Computed values

Formula & Case & Method & Remark & Log10 of the gas pressure in bar (25 °C) & Log10 of the gas pressure in bar (100 °C) & Log10 of the gas pressure in bar (400 °C) \\
\hline
one additional F atom incorporated in an amorphous Ta$_{75}$Si$_{25}$ matrix & ensemble average over cells, strongest binding site half occupied when equilibrated with ideal F$_{2}$ gas & RPBE on rescaled r²SCAN geometries & not checked against measurements; a most stable site has a host atom moved to another place, and a lower one may have been missed; a learned potential made the glass & -51.1 & -39.0 & -17.7 \\
an extra Ar atom in amorphous TaN & mean over cells, most stable site half filled in equilibrium with ideal Ar gas & PBEsol on rescaled r²SCAN geometries & not checked against measurements; a most stable site has a host atom moved to another place, and a lower one may have been missed; a learned potential made the glass & 63.5 & 52.1 & 31.8 \\